Computed values

Q: What does HSE06 give for SnPbS2 in Pm (remark: doubtful: it includes the strain energy of another functional's geometry)?
A: The enthalpy of formation is -0.47 eV/atom.

Task: estimate the optPBE-vdW result for Ca3Au2 in P-3m1.
Answer: enthalpy of formation -0.74 eV/atom

Task: estimate the HSE06 result for Al5N2AsSb2 in Cm.
Answer: enthalpy of formation -0.47 eV/atom

Task: estimate the GGA-PBEsol result for Y3Cu3SiGe2 in P-62m.
Answer: enthalpy of formation -0.69 eV/atom

Task: estimate the LDA result for Zn6S2Te3Se in P1.
Answer: enthalpy of formation -0.48 eV/atom

Q: What does LDA give for KNaCa2Cl2Br4 in Amm2 (remark: doubtful: it includes the strain energy of another functional's geometry)?
A: The enthalpy of formation is -2.24 eV/atom.

Task: estimate the r²SCAN result for Au2CuSiTe4 in I-4.
Answer: enthalpy of formation -0.07 eV/atom

Task: estimate the HSE06 result for MgPtZn in Amm2 (remark: doubtful: it includes the strain energy of another functional's geometry).
Answer: enthalpy of formation -0.67 eV/atom

Q: What does r²SCAN give for Ag4TiTeS3 in Cm?
A: The enthalpy of formation is -0.52 eV/atom.

Task: estimate the HSE06 result for HfZrRh2P2 in R3m (remark: doubtful: it includes the strain energy of another functional's geometry).
Answer: enthalpy of formation -1.28 eV/atom

Q: What does r²SCAN give for In5Ga2As7 in I-4m2?
A: The enthalpy of formation is -0.39 eV/atom.

Q: What does rVV10 give for AsSeCl in P3m1?
A: The enthalpy of formation is -0.48 eV/atom.

Q: What does HSE06 give for Zr4SbC2As in P-6m2?
A: The enthalpy of formation is -1.05 eV/atom.

Task: estimate the MACE-MPA-0 (machine-learned potential) result for CdMnP in P4/nmm (remark: doubtful: it relaxed to a cell whose proportions differ from the given one's by over 8%).
Answer: enthalpy of formation -0.18 eV/atom

Task: estimate the PET-OMAD-S (machine-learned potential) result for PbGeP2 in I-42d.
Answer: enthalpy of formation 0.12 eV/atom

Task: estimate the GGA-PBEsol result for Ag3Al in I4/mmm.
Answer: enthalpy of formation -0.09 eV/atom

Task: estimate the PET-OMAD-S+D3(BJ) (machine-learned potential) result for In2CS in P-4m2.
Answer: enthalpy of formation 0.17 eV/atom

Task: estimate the SCAN result for TiVAs in P4/nmm.
Answer: enthalpy of formation -0.49 eV/atom

Q: What does HSE06 give for TiRuAl2 in Fm-3m (remark: doubtful: it includes the strain energy of another functional's geometry)?
A: The enthalpy of formation is -0.54 eV/atom.

Q: What does GGA-PBEsol give for NiSbO2 in C222_1?
A: The enthalpy of formation is -0.83 eV/atom.

Q: What does GGA-PBEsol give for SrAg2Zn in R-3m?
A: The enthalpy of formation is -0.21 eV/atom.

Q: What does GGA-PBEsol give for KSrPdAg in Amm2?
A: The enthalpy of formation is -0.11 eV/atom.

Q: What does MACE-MPA-0+D3(BJ) (machine-learned potential) give for Ca4N2ClI in P-6m2?
A: The enthalpy of formation is -1.63 eV/atom.

Q: What does GGA-PBEsol give for icosahedral boron arsenide (B6As)?
A: The enthalpy of formation is -0.17 eV/atom.